DFT results

SrCu2SiS4 (I-42m) by r²SCAN => rms displacement at 298 K (S, c) 0.114 Å, rms displacement at 298 K (S, perpendicular to c) 0.096 Å
AuGaS2 (Cc) by r²SCAN => rms displacement at 298 K (Au, a) 0.114 Å, rms displacement at 298 K (Au, b) 0.123 Å, rms displacement at 298 K (Au, c) 0.137 Å, rms displacement at 298 K (Ga, a) 0.098 Å, rms displacement at 298 K (Ga, b) 0.110 Å, rms displacement at 298 K (Ga, c) 0.109 Å
CoCrV4O12 (P1) by r2SCAN+U => rms displacement at 298 K (V, a) 0.083 Å, rms displacement at 298 K (V, b) 0.091 Å, rms displacement at 298 K (V, c) 0.090 Å, rms displacement at 298 K (O, a) 0.113 Å, rms displacement at 298 K (O, b) 0.117 Å, rms displacement at 298 K (O, c) 0.116 Å
NaInGe2O6 (C2/c) by r²SCAN => rms displacement at 298 K (Ge, a) 0.069 Å, rms displacement at 298 K (Ge, b) 0.077 Å, rms displacement at 298 K (Ge, c) 0.071 Å, rms displacement at 298 K (O, a) 0.089 Å, rms displacement at 298 K (O, b) 0.102 Å, rms displacement at 298 K (O, c) 0.093 Å
Al5As2PSe3 (Pmm2) by r²SCAN => rms displacement at 298 K (Al, a) 0.095 Å, rms displacement at 298 K (Al, b) 0.093 Å, rms displacement at 298 K (Al, c) 0.097 Å, rms displacement at 298 K (As, a) 0.087 Å, rms displacement at 298 K (As, b) 0.087 Å, rms displacement at 298 K (As, c) 0.089 Å
NaCu(SO4)F (C2/c) by r²SCAN => rms displacement at 298 K (F, a) 0.157 Å, rms displacement at 298 K (F, b) 0.096 Å, rms displacement at 298 K (F, c) 0.085 Å
RbGa3 (I-4m2) by r²SCAN => rms displacement at 298 K (Rb, c) 0.133 Å, rms displacement at 298 K (Rb, perpendicular to c) 0.141 Å, rms displacement at 298 K (Ga, c) 0.101 Å, rms displacement at 298 K (Ga, perpendicular to c) 0.109 Å
ZnInGeAs3 (Cm) by r2SCAN+rVV10 => rms displacement at 298 K (Ge, a) 0.093 Å, rms displacement at 298 K (Ge, b) 0.094 Å, rms displacement at 298 K (Ge, c) 0.097 Å, rms displacement at 298 K (As, a) 0.095 Å, rms displacement at 298 K (As, b) 0.100 Å, rms displacement at 298 K (As, c) 0.097 Å
CoFeS2 (Aem2) by r2SCAN+rVV10 => rms displacement at 298 K (Co, a) 0.093 Å, rms displacement at 298 K (Co, b) 0.092 Å, rms displacement at 298 K (Co, c) 0.134 Å, rms displacement at 298 K (Fe, a) 0.087 Å, rms displacement at 298 K (Fe, b) 0.083 Å, rms displacement at 298 K (Fe, c) 0.126 Å
Nb3SeI3Br4 (P3m1) by r2SCAN+rVV10 => rms displacement at 298 K (Br, c) 0.116 Å, rms displacement at 298 K (Br, perpendicular to c) 0.108 Å
Ag2HgSnTe3S (Cm) by r2SCAN+rVV10 => rms displacement at 298 K (S, a) 0.125 Å, rms displacement at 298 K (S, b) 0.156 Å, rms displacement at 298 K (S, c) 0.131 Å
Cu2CdSiSe2S2 (C2) by r²SCAN => rms displacement at 298 K (Cu, a) 0.131 Å, rms displacement at 298 K (Cu, b) 0.130 Å, rms displacement at 298 K (Cu, c) 0.130 Å, rms displacement at 298 K (Cd, a) 0.133 Å, rms displacement at 298 K (Cd, b) 0.119 Å, rms displacement at 298 K (Cd, c) 0.119 Å